Computed values

* monoclinic HfO2 (P21/c, no. 14), La_{Hf}–Sn_{Hf}, most stable configuration of each charge state: r²SCAN (remark: not checked against measurements) lowest principal value of the elastic dipole (positive if it expands the crystal) (charge -1, Fermi level at the valence band top) 13.5 eV, middle principal value of the elastic dipole (positive if it expands the crystal) (charge -1, Fermi level at the valence band top) 18.6 eV, highest principal value of the elastic dipole (positive if it expands the crystal) (charge -1, Fermi level at the valence band top) 31.3 eV